HSE06 predicts that Co4Ir8MoTa3 (Cm, no. 8) has an enthalpy of formation of -0.35 eV per atom. r²SCAN+SOC predicts that neutral H at an interstitial site in Ga2Au3Ba (P6/mmm, no. 191) (36-atom cell, from the pure elements) (remark: doubtful: it includes the strain energy of another functional's geometry) has an energy of formation of 0.34 eV.